{"formula": "4H-SiC", "case": "C–H defect pair (Cᵢ–Hᵢ), polytype 4H, defect charge 0, total spin 1/2, point group close to Cs", "xc": "DD-PBE0 on HSE06 geometries", "integrated spin density summed over all C sites [electrons]": 0.81, "integrated spin density summed over all H sites [electrons]": 0.01, "integrated spin density summed over all Si sites [electrons]": 0.18}